{"compound": "MgHgTe2", "space_group": "Pmn2_1", "method": "HISS", "lowest optical-branch frequency at the BZ center (negative for an imaginary mode) [cm-1]": 12.73}
{"compound": "YTiMoIr2", "space_group": "I-4m2", "method": "PET-OMat-S (machine-learned potential)", "incompressibility [GPa]": 158}
{"compound": "ScInCdAl", "space_group": "Pmmm", "method": "WC", "remark": "doubtful: it includes the strain energy of another functional's geometry", "formation energy [eV/atom]": -0.36}
{"compound": "CsYSeTe", "space_group": "R3m", "method": "r2SCAN+D3(BJ)-ATM+SOC", "volume per atom [Å3/atom]": 35.5}
{"compound": "Zr6AgP2", "space_group": "P-62m", "method": "PET-OMat-S (machine-learned potential)", "remark": "without LO-TO splitting", "highest-frequency Γ mode without LO–TO splitting [cm-1]": 279}
{"compound": "SrTiF5", "space_group": "C2/c", "system": "under an applied pressure of 6 GPa", "method": "HSE", "maximum spin magnetic moment on a single atom [μ_B]": 0.752}
{"compound": "ZnInGaZrN4", "space_group": "Pm", "method": "optB88-vdW", "effective mass of electrons [m_0]": 0.17}
{"compound": "Zn4SeSPo2", "space_group": "I-4", "system": "uniaxial strain ∥ [110]: +1%", "method": "r²SCAN", "lowest optical-branch frequency at the BZ center (negative for an imaginary mode) [cm-1]": 52.75}
{"compound": "Rb2CaSnO4", "space_group": "P2/m", "method": "GGA-PBEsol", "volume per atom [Å3/atom]": 15.8}
{"compound": "Co3AlGa2", "space_group": "P-3m1", "method": "GGA-PBEsol", "volume per atom [Å3/atom]": 11.4}
{"compound": "PNO", "space_group": "Cc", "system": "+3% isotropic strain within the (001) plane", "method": "DSH", "calculated lowest direct bandgap [eV]": 8.865}
{"compound": "HfScPdAu3", "space_group": "Imm2", "method": "vdW-DF-cx", "remark": "doubtful: it includes the strain energy of another functional's geometry", "formation energy [eV/atom]": -0.81}
{"compound": "Ag2Zn3", "space_group": "R-3m", "method": "PET-MAD-S 1.6 (machine-learned potential)", "remark": "without LO-TO splitting", "highest-frequency Γ mode without LO–TO splitting [cm-1]": 163}
{"compound": "Y2SSe2", "space_group": "C2/m", "system": "in the unit cell of Sc2SSe2", "method": "DD-RSH-CAM", "calculated lowest direct bandgap [eV]": 2.097}
{"compound": "PdPt3Zn4", "space_group": "P4/mmm", "method": "WC", "volume per atom [Å3/atom]": 13.9}
{"compound": "BaPdRhGe2", "space_group": "I-4m2", "method": "GGA-PBEsol", "formation energy [eV/atom]": -0.69}